DFT results

tetragonal Ba2NiO3F (P4/nmm) by r2SCAN -> magnetic moment per atom 0.14 μB per atom
tetragonal La2CrRu3P4 (P-4m2) by LDA -> spin polarisation of the electronic states near the Fermi level -8.83 %, largest local spin magnetic moment μ_spin 2.233 Bohr magnetons
monoclinic CH5NS2 (Pc), external pressure of 4 GPa by HSEsol -> calculated band-gap energy 2.11 eV
cubic Ti6PdPt (Pm-3) by PBEsol -> near-Fermi-level density of states (DOS, window half-width ≈ 0.2 eV) 1.274 states/eV per atom
rhombohedral Al3B4N7 (R3m) by PBEsol -> effective mass of electrons 0.42 m_e
tetragonal Rb2MgMnF6 (P4/mmm), biaxial ε∥ = +0.5%, (001) plane by LDA+U (remark: not the ground state) -> largest local spin magnetic moment μ_spin 4.548 Bohr magnetons
Y2HfCu6 (P6/mmm) by PET-OMat-S (machine-learned potential) -> bulk elastic modulus 89 GPa
KBrCl6 (C2/m), +4.5% shear strain between [100] and [010] by r2SCAN -> E_strain 0.446 meV atom⁻¹, shearing stress 0.095 GPa
tetragonal TiNb4C4 (I4/m) by HSE06 -> near-Fermi-level density of states (DOS, window half-width ≈ 0.2 eV) 0.346 states/eV per atom
rhombohedral BiAsSe2Te (R-3m), cell parameters taken from BiSbSe2Te by r2SCAN+D3(BJ) -> calculated band-gap energy 0.60 eV
trigonal PdAg6Au2In3 (P3m1) by PBEsol -> E_form -0.08 eV/atom
tetragonal Sr2Sn2SeS3 (I4/mmm) by mTASK -> harmonic average of the effective mass of holes over crystal directions 0.064 m_e
cubic Ca2AlTaO6 (Fm-3m), cell parameters taken from Sr2AlTaO6 by HLE17 -> optical transition energy (median) 7.809 eV
hexagonal AlB2N3 (P6_3mc) by PBEsol -> optical transition energy (median) 10.19 eV
monoclinic InGa3AlSb5 (Cm), under uniaxial strain of -1.5% in the [1-100] direction by LDA -> E_strain 1.623 meV atom⁻¹, uniaxial normal stress (compression negative) -1.183 GPa
Mg6TiO8 (Fm-3m) by SevenNet-l3i5 (machine-learned potential) -> E_form -2.76 eV/atom
cubic MoMnIrGe (F-43m), under uniaxial strain of +1% in the [001] direction by PBEsol (remark: doubtful) -> magnetic moment per atom 0.53 μB per atom
tetragonal MnPt2Co (I4/mmm) by PBEsol (remark: not the ground state) -> density ρ 15.70 g/cc, nearest-neighbor distance averaged over all atoms 2.651 Å, unit-cell edge length a 3.794 Å, lattice parameter c 7.407 Å, average of the 12 shortest interatomic distances from the Pt site 2.661 Å
C26H16O2 (P21/c) by r2SCAN+D3(BJ) -> calculated direct band gap 1.984 eV
hexagonal GeCN2 (P6_3/mmc) by r2SCAN -> density ρ 3.474 g/cc, nearest-neighbor distance averaged over all atoms 1.522 Å, unit-cell edge length a 3.567 Å, lattice parameter c 9.776 Å, average of the 6 shortest interatomic distances from the Ge site 2.389 Å
Nb8Au (I4/mmm) by SevenNet-0 (machine-learned potential) -> volume per atom 18.3 Å³/atom
Sn3Cl8 (P21/c) by r2SCAN+rVV10 -> volume per atom 27.0 Å³/atom
rhombohedral GdOH (R-3m), biaxial ε∥ = -1.5%, (0001) plane by PBEsol+SOC (remark: doubtful) -> effective mass of electrons 6.98 m_e
cubic Be5Fe (F-43m), under uniaxial strain of -3% in the [001] direction by PBEsol -> E_strain 5.808 meV atom⁻¹, uniaxial normal stress (compression negative) -7.477 GPa
rhombohedral Mg2Sn5S5Se2 (R3m), biaxial ε∥ = -2.4%, (10-10) plane by HISS -> calculated band-gap energy 0.00 eV
monoclinic Y3ScGeBiSe2 (Pm), cell parameters taken from Y3ScGeBiTe2 by HSE06 -> calculated band-gap energy 0.00 eV
rhombohedral SiSb2Te4 (R3m), R3m ordering, 30% unlike pairs by LDA (remark: doubtful: it includes the strain energy of another functional's geometry) -> E_rel (reference: R-3m ordering, 40% unlike pairs) 2.842 meV atom⁻¹
tetragonal MnCo4Al5 (P4/mmm), under uniaxial strain of +1.5% in the [100] direction by PET-OMat-S (machine-learned potential) -> E_strain 1.373 meV atom⁻¹, uniaxial normal stress (compression negative) 2.364 GPa
RbF5 (I41/amd), on the lattice of KF5 by HLE17 -> effective mass of electrons 0.47 m_e
rhombohedral Ti2Cr2C3 (R3m) by mBEEF (remark: doubtful: it includes the strain energy of another functional's geometry) -> E_form -0.27 eV/atom
rhombohedral NbSb6O12 (R-3) by vdW-DF2 -> volume per atom 16.9 Å³/atom
AgCuSnTe3 (P21/m) by HLE17 -> near-Fermi-level density of states (DOS, window half-width ≈ 0.4 eV) 0.493 states/eV per atom